| Compound | Symmetry | System | Method | Remark | Result |
|---|---|---|---|---|---|
| Hf-substituted GaN in the rocksalt structure (cation-site occupancy: 12.5% Hf, 4.17% compensating vacancies) | - | σ = 0, single SQS configuration, Ga$_{40}$Hf$_{6}$N$_{48}$ | r2SCAN+rVV10 | this method missed its lab check | ΔE vs. wurtzite (B4) 577.0 meV per formula unit |
| rutile-structured TiO$_{2}$ | - | film orientation: (001), imposed fraction of misfit to WO$_{2}$: 25%, space group: I$\bar{4}$, axes: ideal rutile with a ≤ b | r2SCAN+rVV10 | not checked against measurements; its symmetry isn't settled | lattice parameter a 4.660 Å; cell parameter along the b axis 4.660 Å; cell length c 2.925 Å; volume per f.u. 31.76 Å^3 |
| Ga/Nb co-substituted Pca2₁ HfO$_{2}$ (Ga on 12.5% of cation sites, Nb on 12.5% of cation sites) | - | σ = 0, Hf$_{24}$Ga$_{4}$Nb$_{4}$O$_{64}$ SQS (one configuration), monodomain, direction 1 = longest axis, direction 3 = +P defined from the fluorite structure | r²SCAN | not checked against measurements | piezoelectric stress constant e31 -5.70 C m⁻²; piezoelectric stress constant e32 -3.17 C m⁻²; piezoelectric stress constant e15 -0.81 C m⁻²; piezoelectric stress constant e24 0.59 C m⁻² |
| aqueous HO$_{2}$⁻ etch step that breaks the Si-O bond of the SiO$_{2}$ model cluster Si(OH)$_{3}$-OSiH$_{3}$ but not the etchant's O-O bond | - | associative attack at 1 molar etchant, with 3 more water molecules included explicitly | ωB97M-V/SMD//B3LYP-D4 | this method missed its lab check; the change with temperature is unreliable | Gibbs free energy barrier at 80 °C (largest rise from the reactants or any preceding minimum) 67.7 kJ mol⁻¹; lg(k/s⁻¹) per bond from Eyring theory at 80 °C and c(etchant) = 1 mol/L 2.9 |
| isolated slab with 6 metal-atom layers built from bulk antipolar Pbca ZrO$_{2}$ in the (010) orientation | - | hkl for a 10.1 × 5.3 × 5.1 Å cell, adsorbate-free, in-plane cell optimized, areas quoted as cleaved | r2SCAN+rVV10 | not checked against measurements | lower principal in-plane strain from the bulk's lattice (positive if tensile) 0.42 %; higher principal in-plane strain from the bulk's lattice (positive if tensile) 1.53 %; energy gained by relaxing the in-plane lattice 10.2 meV per cation |
| gas-phase reaction TaF(OH)4 → Ta(OH)4 + F | - | - | ωB97M(2)//PBE0-D3(BJ) | - | enthalpy of bond dissociation at 298 K 599.8 kJ mol⁻¹ |
| 4H-silicon carbide | - | migration of the Pd interstitial, path: the lowest for long-range travel within one plane, charge 0 | HSE | a rival form or path lies close; not checked against measurements | lowest principal value of the migration dipole tensor, P$_{saddle}$ − ⟨P$_{ground}$⟩ with the ground state averaged over its orientations (positive when it dilates the lattice) -10.8 eV; second-largest eigenvalue of the migration dipole tensor P$_{sad}$ − ⟨P$_{gs}$⟩, ground state averaged over its orientations, positive sign for dilation 7.3 eV; ΔP$_{max}$, largest principal elastic dipole of the transition state after subtracting the orientation-averaged ground-state dipole (positive for dilatation of the crystal) 15.5 eV |
| SiOCH model surface of methylated a-SiO$_{2}$ (2.8 Si-CH$_{3}$/nm², 1.4 OH/nm²) | - | reaction [CO2]H* + RuO4 → [CO2]ORuO2(OH)* at a full inhibitor layer of HCOOH (bound by HCOOH + OH* → CHO2* + H2O; 1.4 per nm²), less one molecule per cell,, cell footprint 1.45 nm² | r2SCAN+rVV10 | one patch of a glass that a learned potential made; the slab may have a lower form | Bader charge on the reacting C atom in the transition state 1.72 e; Bader charge on the reacting H atom in the transition state 0.35 e |
| gas-phase reaction Hf(NiPr2)(OMe)3 → Hf(NHiPr)(OMe)3 + propene | - | - | CCSD(T)//PBE0-D3(BJ) | not checked against measurements | heat of reaction at 298 K (ΔH, negative if exothermic) 69.4 kJ mol⁻¹ |
| gas-phase reaction GaMe2(OPh) → GaMe2 + OPh | - | - | a collision-limit estimate on ωB97M-V//PBE0-D3(BJ) | not checked against measurements | maximum possible log10 k∞ at 200 °C, k∞ in s⁻¹ -18.5; maximum possible log10 k∞ at 300 °C, k∞ in s⁻¹ -11.9; maximum possible log10 k∞ at 400 °C, k∞ in s⁻¹ -7.3 |
| gas-phase ion-pair formation e⁻ + SeMe(iPr) → Se(iPr)⁻ + CH3⁺ + e⁻ | - | - | r2SCAN-D4//ωB97X-D3(BJ) | not checked against measurements | 0 K thermochemical limit for the reaction 10.79 eV |
| Mo native oxide, modeled as a-MoO$_{3}$ with 4.1 OH/nm² | - | reaction O-H* + HfCl4 → O-HfCl3* + HCl at a full inhibitor layer of 3-hexyne (bound by hexyne + H* → C6H11*; 2.7 per nm²), 1.46 nm² supercell, gas pressure 10 Pa | transition-state theory on optB88-vdW//r2SCAN+rVV10 | not checked against measurements; from a constrained structure, not a true saddle; one patch of a glass that a learned potential made; the products lie above the transition state; with estimated vibrations | log10 of the rate constant from the adsorbed state in s⁻¹ at 250 °C 5.6 |
| wurtzite Al0.67Sc0.33N with Lu on 8.33% of the cation sites | - | stress-free, one quasi-random Al28Sc16Lu4N48 cell | r2SCAN+rVV10 | - | mean Born effective charge of Al, ⊥ c 2.67 e; average Born effective charge of Al along the c axis 2.76 e; mean Born effective charge of Sc, ⊥ c 3.02 e; average Born effective charge of Sc along the c axis 3.27 e; mean Born effective charge of Lu, ⊥ c 2.84 e; average Born effective charge of Lu along the c axis 3.16 e |
| a 4-atom Sb cluster on monolayer WSe2 | - | unreacted with the surface | r2SCAN+rVV10 | this method missed its lab check | energy of the heaped or upright form less the flat-lying form -1.63 eV |
| rhodium silicide | Pnma | $\mathrm{V_{Rh}}$ | RPBE + dilute-defect thermodynamics | not checked against measurements | low-temperature effective formation energy at exact stoichiometry 1.95 eV |
| near-interface Ga dangling bond with three N back-bonds at SiO$_{2}$ on both polar faces of Al$_{0.25}$Ga$_{0.75}$N | - | 0.6 Å into the Al0.25Ga0.75N from interface 1, the metal face, (0001), of Al0.25Ga0.75N against SiO2, total charge 0, reaction: Ga• + H2 → Ga-H + H | r2SCAN+rVV10 | one path at one site in one model; the H2 is bound to the site; the released atom ends up bonded, not free; not checked against measurements | relative energy of the initial state (zero: separated neutral dangling bond and H$_{2}$ gas molecule) -0.38 eV; E$_{TS}$ relative to neutral DB + H$_{2}$(g) 0.85 eV; final-state energy, E$_{FS}$, with the bare neutral dangling bond and H$_{2}$ in the gas phase as the energy zero -0.21 eV; ΔE$_{rxn}$ (separated reactants → separated products) 1.26 eV |
| the gas-phase reaction GaF3(NH2Me) → GaF3 + MeNH2 | - | - | PBE0-D3(BJ) | - | Ga-N internuclear distance to the outgoing ligand in the undissociated reactant 2.031 Å; overall Wiberg-Mayer bond order between the leaving ligand and the rest of the complex 0.45; inverse compliance constant of the breaking bond 146 N/m; Bader charge of the leaving ligand in the reactant 0.18 e; non-ZPE-corrected dissociation energy to fragments in their unrelaxed geometries 205 kJ mol⁻¹ |
| amorphous Si3N4 with 4.3 F and 4.3 NH per nm² | - | reaction N-H* + MoF6 → N-MoF5* + HF, 1.16 nm² cell | r2SCAN+rVV10 | one patch of a glass that a learned potential made; the slab has a lower form | d$_{TS}$(H–F) of the bond formed in the reaction 1.10 Å; d$_{TS}$(Mo–N) of the bond formed in the reaction 2.08 Å; N–H separation at the saddle point for the bond that breaks 1.33 Å; TS imaginary frequency (lower bound) 419 cm-1 |
| S⁺ + Cl⁻ ion-pair channel in gas-phase electron–SCl collisions | - | - | B2GP-PLYP-D3(BJ)//ωB97X-D3(BJ) | not checked against measurements | 0 K thermochemical limit for the reaction 9.55 eV |
| amorphous 1:1:4 indium-gallium-zinc oxide | - | Zn atom (neighbours O at 1.90, 1.94 and 2.04 Å; nearest metal Ga at 2.87 Å; 1.99 Å from the defect) at an O vacancy (charge +1; the missing O was bonded to 1 In, 1 Ga and 2 Zn; nearest metals Ga at 1.8 Å, Zn at 2.0 Å, In at 2.5 Å, Zn at 2.6 Å and Ga at 3.2 Å) | LAK on r2SCAN geometries | not checked against measurements; a learned potential made the glass; the isotropic part lacks core polarization; this form is never the stable one in HSE06 | ⁶⁷Zn Fermi contact coupling constant 54.8 MHz; principal ⁶⁷Zn HFCC (smallest in magnitude) 45.2 MHz; zinc-67 principal hyperfine parameter A of intermediate magnitude 49.2 MHz; zinc-67 principal hyperfine parameter A of largest magnitude 69.9 MHz |
| an isolated pair of neutral Mg and Sr atoms | - | lowest electronic state found, relative to the separate atoms | scalar-relativistic PBE0 | not checked against measurements | V(r = 3 Å) 0.512 eV; V(r = 3.25 Å) 0.152 eV; V(r = 3.5 Å) -0.032 eV; V(r = 3.75 Å) -0.115 eV |
| melt-quenched amorphous InGaZnO$_{4}$ (quench rate 270 K/ps) | - | O atom (neighbours Zn at 1.97 Å (which has 4 O), In at 2.07 Å (5 O), Zn at 2.07 Å (4 O), In at 2.20 Å (5 O)), pristine structure from quench run 5 | LAK ΔSCF on r2SCAN geometries | not checked against measurements; a learned potential made the glass | O 1s binding energy relative to the average for oxygen in the defect-free film 0.52 eV |
| α-AlF$_{3}$(01$\bar{1}$2) with a single AlF$_{3}$ ad-unit | - | reaction Al* + 3 F* + Al(CH3)3(g) → AlF2(CH3)(g) + AlF(CH3)2(g) at the added Al atom (originally bonded to 5 F), simulation cell with a 1.92 nm² cross-section parallel to the surface | ωB97M-V//r2SCAN+rVV10 | r2SCAN+rVV10 missed its lab check on which materials etch | overall reaction energy per atom removed 2.89 eV |
| molybdenum disilicide | I4/mmm | C11b, uniaxial strain ⊥ (100), transverse lattice vectors fixed | r²SCAN | past the first instability in r2SCAN | tensile stress (true) at 18% extension 44.2 GPa; tensile stress (true) at 21% extension 45.5 GPa; tensile stress (true) at 24% extension 44.5 GPa |
| a single Mo adatom on Cu(100) with Co in a quarter of its top layer | - | - | transition-state theory on r2SCAN+rVV10 with PBEsol's prefactor | not checked against measurements; functionals disagree on its spin; the added element's arrangement is assumed; the prefactor is assumed, and may be tenfold off | rate constant k$_{ex}$(25 °C) per path for exchange with a surface atom 0.0038 s⁻¹; rate constant k$_{ex}$(100 °C) per path for exchange with a surface atom 4.3 s⁻¹; rate constant k$_{ex}$(250 °C) per path for exchange with a surface atom 13000 s⁻¹; rate constant k$_{ex}$(400 °C) per path for exchange with a surface atom 1.1e+06 s⁻¹ |
| gas-phase dissociative electron attachment e⁻ + Si(NHMe) → Si + NHMe⁻ | - | - | B2GP-PLYP-D3(BJ)//ωB97X-D3(BJ) | not checked against measurements | 0 K thermochemical limit for the reaction 3.79 eV |
| aqueous oxidation of the Si-Si bond of SiH3-SiH3 (a cluster model of silicon) by H2O2 | - | stepwise oxidative pathway, 1 M etchant, 3 added explicit waters | PBE0-D3(BJ)/SMD//B3LYP-D4 | this method missed its lab check | Gibbs free energy of the reactant complex relative to the separated reactants at 25 °C 27.6 kJ mol⁻¹; ΔG‡(TS1) relative to separated reactants (Si–O formation + 2 H transfers, 25 °C) 97.3 kJ mol⁻¹; relative Gibbs energy of the intermediate adduct (25 °C, separated reactants taken as zero) 97.9 kJ mol⁻¹; Gibbs energy at 25 °C of the second activated complex (formation of Si–O, scission of Si–Si and O–O, transfer of hydrogen) taking the separated reactants as zero 122.2 kJ mol⁻¹; Gibbs energy ΔG of the post-reactive complex relative to the reactants at infinite separation (25 °C) -449.6 kJ mol⁻¹ |
| isolated neutral Te–Lu diatomic system | - | lowest state found, E(AB) − E(A) − E(B) | scalar-relativistic ωB97M-V | not checked against measurements | V(r = 0.9 Å) 443.5 eV; V(r = 1 Å) 284.4 eV; V(r = 1.1 Å) 186.9 eV; V(r = 1.2 Å) 124.2 eV; V(r = 1.3 Å) 82.94 eV; V(r = 1.4 Å) 55.60 eV |
| non-crystalline In-Zn oxide of metal composition In:Zn = 1:3 | - | O atom (bonded to 1 In and 3 Zn; 3.32 Å from the defect) at interstitial H (charge -1; as a hydroxyl; nearest metals Zn at 2.2 Å, Zn at 2.4 Å, Zn at 2.4 Å, In at 2.6 Å and Zn at 2.7 Å) | r²SCAN | not checked against measurements; a learned potential made the glass; it may ionize in a larger cell; metals trap two of the electrons, and in HSE06 such forms are almost never as stable as charge +1; includes a lasting rearrangement of the glass; without the cell's charged background, about 0.2 eV higher per unit of positive charge; with the core hole its sign may differ | initial-state chemical shift of the O 1s binding energy from its mean in the defect-free film 0.15 eV; O 1s BE shift (initial state only, same atom, defective minus pristine) -0.03 eV |
| amorphous 5:1:6 indium-gallium-zinc oxide | - | O atom (bonded to 2 In and 1 Zn; to 3 In and 1 Zn without the defect; 2.80 Å from the defect) at an O vacancy holding two H (charge 0; as two H on metals; the missing O was bonded to 1 In, 1 Ga and 1 Zn; nearest metals Zn at 1.9 Å, Ga at 1.9 Å, In at 2.3 Å, Zn at 3.4 Å and Zn at 3.5 Å) | r²SCAN | not checked against measurements; a learned potential made the glass; with the core hole its sign may differ | initial-state chemical shift of the O 1s binding energy from its mean in the defect-free film -0.64 eV; O 1s BE shift (initial state only, same atom, defective minus pristine) -0.16 eV |
| the reaction Al(CH3)ClF* → Al(CH3)F* + Cl* on Al-terminated Al3Ta(110) | - | - | harmonic transition-state theory on optB88-vdW//rev-vdW-DF2 | the same calculation in rev-vdW-DF2 missed its lab check on barriers | 200 °C forward rate constant, log10(k/s⁻¹) 6.5; 300 °C forward rate constant, log10(k/s⁻¹) 7.5; 400 °C forward rate constant, log10(k/s⁻¹) 8.3; 300 °C reverse rate constant per site at unit coverages, log10(k/s⁻¹) 11.7; reactive sticking coefficient at 300 °C (log10) 0.0 |
| zinc-blende AlAs | F-43m | V on Al's site, neutral, 2 unpaired electrons | r²SCAN | - | V self-force constant (same in all directions) 11.5 eV/Å² |